## CH₃CH adsorbate on the aluminum-terminated (001) face of θ-CuAl₂
rev-vdW-DF2 results
Bader charge on the adsorbate (net): -1.39 e
adsorption-induced work function change at a coverage of one adsorbate per 1.46 nm²: -0.06 eV
highest harmonic wavenumber of the adsorbate: 2959 cm-1